When hydrogen interstitial (H_i) in a-In-Ga-Mg-O with In:Ga:Mg = 1:1:1 (154-atom sample no. 2, Fermi level at the conduction band minimum, against ½H2) is calculated with r²SCAN (remark: a learned potential made the glass; not checked against measurements; includes a lasting rearrangement of the glass), the formation energy at the energetically preferred site for a hydroxyl beside a pair of trapped electrons, net charge -1 is -0.02 eV.
When the reaction O-Zr(C5H5)(NMe2)2* + H2O → O-Zr(C5H5)(NMe2)(OH)* + HNMe2 (co-reactant's ligand exchange; following O-H* + ZrCp(NMe2)3 → O-Zr(C5H5)(NMe2)2* + HNMe2; the grafted Zr is bonded to two O of the surface) on hydroxylated monoclinic HfO2(-111) with 2.3 terminal and 2.3 bridging OH/nm² (1.31 nm² cell) is calculated with r²SCAN+rVV10, the TS distance between the H and N atoms that become bonded is 1.44 Å, the TS distance between the Zr and O atoms that become bonded is 2.24 Å, the d(O–H) at the TS (bond cleaved) is 1.08 Å, the d(Hf–N) at the TS (bond cleaved) is 2.33 Å, the d(Zr–N) at the TS (bond cleaved) is 2.94 Å and the lower bound on the TS imaginary frequency is 287 cm^-1.
We ran binary-encounter-Bethe (BEB) theory on G0W0 levels//ωB97X-D3(BJ) on gaseous InMe2F (name: fluorodimethylindium) (remark: not checked against measurements) and found that its total ionisation cross section σ_ion for 12 eV electrons is 0.253 Å², its total ionisation cross section σ_ion for 15 eV electrons is 1.18 Å², its total ionisation cross section σ_ion for 20 eV electrons is 3.68 Å², its total ionisation cross section σ_ion for 30 eV electrons is 7.31 Å², its total ionisation cross section σ_ion for 50 eV electrons is 10.7 Å² and its total ionisation cross section σ_ion for 70 eV electrons is 11.7 Å².
When an ordered monolayer of the carboxylic acid C13H10O2 (R-COOH → RCOO* + ½ H2, R = biphenyl-4-yl) on adsorbate-free Ir(111) surface (3.93 molecules per nm², 2 per cell) is calculated with rev-vdW-DF2 (remark: this kind of calculation missed its lab check; such changes were mostly too negative), the change in work function after coating (Δφ) is -2.23 eV.
We ran TASK on r²SCAN geometries on 3C-SiC (F-43m) containing 3.0×10²¹ cm⁻³ of substitutional Mg_C (6.25% of the C sublattice) (periodic array of neutral dopants, at the undoped r2SCAN lattice, site symmetry 3m, no spin-orbit coupling) (remark: not checked against measurements; another form is close in energy, and other methods may prefer it; the conduction band edge is ill-defined) and found that its doping-induced energy shift of the bottom level of the split CB edge manifold is -0.460 eV, its spectral weight of the lowest sublevel of the split CBM is 36 %, its energy of the second-lowest split conduction-band-edge level in the doped crystal relative to the undoped edge is 0.005 eV, its CB-edge spectral weight in the 2nd-lowest split level is 28 %, its ΔE on doping (3rd-lowest sublevel of the split CB edge) is 0.138 eV and its percentage spectral weight of the third-lowest split CBM level is 30 %.
When the reaction Ga(CH3)3(g) → Ga(CH3)2* + CH3* (dissociative adsorption; Ga(CH3)2 goes to the As atom and CH3 to the Ga atom) at two bonded surface atoms (bare Ga and bare As) on −3.0% biaxially strained clean GaAs(110) (1.27 nm² cell) is calculated with r²SCAN+rVV10, the product-state bond length of the newly formed Ga–As bond is 2.43 Å and the product-state bond length of the newly formed C–Ga bond is 1.97 Å.
We ran GGA-PBEsol on molybdenum silicide (Mo3Si) (space group Pm-3n, no. 223) (Cr3Si-type structure, in shear on (001) along [010], other stresses relaxed) (remark: the same calculation in r2SCAN missed its lab check; in r2SCAN an instability sets in before the peak) and found that its τ_ideal (true shear stress, first peak) is 24.3 GPa.
We ran r²SCAN on La- and V-codoped o-ZrO2 (Pca2₁), La at 3.12% and V at 3.12% of the cation sublattice (stress-free, one quasi-random Zr30LaVO64 cell, uniform polarization reversal with the polar and spacer layers swapping roles) (remark: not checked against measurements) and found that its polarisation switching barrier is 22.4 meV per formula unit, its energy of the polarization-reversed state with respect to the starting state, for a fixed dopant arrangement is -0.4 meV per formula unit and its spontaneous polarization Ps (half the switched charge along c) is 44.6 μC cm⁻².
When interstitial H near the interface of amorphous La2O3 on amorphous SiO2 (1.6 Å into the amorphous La2O3 from interface 1, bonded to 1 La + 1 O at charge +1, bonded to 3 La at charge -1) is calculated with HISS (remark: one site in one model; one charge is only metastable; the H stays a proton, with its electrons on the stack's own atoms; its depth differs with its charge; the same calculation in HSE06 missed its lab check), the thermodynamic transition level ε(+1/0) relative to the valence band maximum of amorphous La2O3 is 5.48 eV.
We ran RPBE//r²SCAN+rVV10 on the removal of one surface atom as GeCl(g) on Ge(100)-(2×1) whose dimer atoms each bear one Cl, after 3.1 O per nm² have adsorbed (1.28 nm² cell) (remark: not checked against measurements; a rebuilt layer, which a real surface needn't reach; an upper bound) and found that its lowest-energy removal cost among the sites examined, any ligands taken off the surface is 2.57 eV.
We ran HSE06 ΔSCF on an added Cl atom (bonded to 1 Si at 2.03 Å; 2.4 Å into the amorphous SiO2 from the interface) at a Si dangling bond (backed by two O and one Si) with added Cl (charge 0; 1.8 Å into the amorphous SiO2 from the interface) in a stack of SiO2/Si(110) interface (remark: atoms' shifts narrowly missed their lab check; one small model of the interface) and found that its Cl 2p3/2 BE (vs. Si VBM, calibrated to one measured peak) is 198.74 eV.
When the niobium-hydrogen pair (Nb_Zr–H_i) in monoclinic ZrO2 (space group P21/c, no. 14) (charge +1, spin 1/2, about C1 symmetry) is calculated with r²SCAN on HSE06 geometries, the N↑ − N↓ summed over all H atoms is 0.02 electrons, the N↑ − N↓ summed over all Nb atoms is 0.73 electrons, the N↑ − N↓ summed over all O atoms is 0.19 electrons and the N↑ − N↓ summed over all Zr atoms is 0.06 electrons.
We ran HISS on Fe substituting for In near the a-HfO2/a-In3GaZn2O8 interface (0.7 Å into the amorphous In3GaZn2O8 from interface 2, at a site bonded to 6 O) (remark: one site in one model; includes a wider rearrangement of the stack; not converged with the cell's size) and found that its effective correlation energy U_eff at charge state +1 is 0.97 eV.
When the etch step *La + *OH + HF(g) → *La-F + H2O(g) (HF turning OH into H2O) on hydroxylated hexagonal La2O3(0001), with 10.0 OH per nm² (1.20 nm² cell) is calculated with RPBE//r²SCAN+rVV10 (remark: not checked against measurements; a better way to the gas may need less; the surface has many forms, and lower ones may exist; the surface is metastable, as it has a lower form), the desorption energy of the gas-phase product is 0.09 eV.
When gaseous GaBr3(SMe2) (name: tribromo(dimethyl sulfide)gallium) is calculated with G0W0@ωB97X-D3(BJ)//ωB97X-D3(BJ), the binding energy of occupied level 1, counted from the highest, with levels of like energy grouped is 10.1 eV.
When O migration toward the interior of NiSi at its Ni/Si-terminated (010) facet (axes b < a < c, the most weakly bound atom of an adsorbed layer of 10.4 O atoms/nm² (6 per cell), with the others left on the surface, from its most stable site on the surface to that up to 2.15 Å deep) is calculated with RPBE on rescaled rev-vdW-DF2 geometries (remark: not checked against measurements; a whole plane shifted sideways, so it may depend on the slab's size), the overall energy barrier without zero-point correction is 2.50 eV.